{"compound": "clean AlAs(001)-c(4×4)β", "system": "reaction As4(g) → As4* (adsorption of a growth species), 1.28 nm² cell", "method": "RPBE//r²SCAN+rVV10", "remark": "not checked against measurements", "ΔEad, negative if the adsorbate is bound [eV]": 0.25}
{"compound": "one N2 molecule on free-standing pristine graphene", "method": "r²SCAN+rVV10", "remark": "r2SCAN+rVV10 missed its lab check on the few such cases measured", "adsorption energy at the physisorption minimum (negative for binding) [eV]": -0.121}
{"compound": "clean InAs(110)", "system": "reaction As4(g) → As4* (adsorption of a growth species), 1.57 nm² cell", "method": "RPBE//r²SCAN+rVV10", "remark": "not checked against measurements", "reaction energy for adsorption (negative if exothermic) [eV]": 0.13}
{"compound": "atomic F on the Ru/Si-terminated CsCl-type RuSi(110) surface", "system": "1.4 F atoms/nm², most stable site", "method": "RPBE on rescaled rev-vdW-DF2 geometries", "remark": "the same calculation in rev-vdW-DF2 missed its lab check on pure metals", "binding energy of F with respect to gaseous HF less half a H₂ molecule, negative if exothermic [eV]": -0.72}